HSE06 hybrid DFT gives CoW2Ta3 (P4/mmm, tetragonal) (lattice parameters set to Ta3W2Mo values) a density of states within about 0.2 eV of the Fermi energy of 0.555 states/eV per atom. HSE06 hybrid DFT gives CuPt6Sb (Fm-3m, cubic) a ΔHf of -0.28 eV per atom. PET-OMat-S (machine-learned potential) predicts that Eu2SeTe (Pmmn) has a cell volume per atom of 32.0 Å³/atom. r2SCAN meta-GGA gives LiAg2AsTeSe3 (P1, triclinic) a cell volume per atom of 26.1 Å³/atom.